Calculated properties

According to r2SCAN with half a core hole, an O atom (of a hydroxyl; neighbours Ga at 2.01 Å (which has 5 O), Zn at 2.01 Å (4 O), Zn at 2.10 Å (5 O); H at 0.971 Å; 0.97 Å from the defect) at interstitial H (charge +1; as a hydroxyl; nearest metals Ga at 2.4 Å, Zn at 2.4 Å, Zn at 2.5 Å, Zn at 2.8 Å and Ga at 2.9 Å) in amorphous InGaZnO4 (1 eV broadening, energy scale calibrated to ZnO's measured peak) (remark: not checked against measurements; a learned potential made the glass) has an O K-edge XAS cross section at the maximum of the sole peak of 1.31 Mb.